Simulation summary

crystal & symmetry & case & functional & surface formation energy [J/m2] \\
\hline
In2AlSb3 & P3m1 & (11-20) surface, 4.5 Å film & PET-MAD-S 1.6 (machine-learned potential) & 0.43 \\
CuPt-ordered Ga$_2$PAs & R3m & (11$\bar{2}$0) surface, film 8.0 angstroms in thickness & PET-OMat-S (machine-learned potential) & 0.61 \\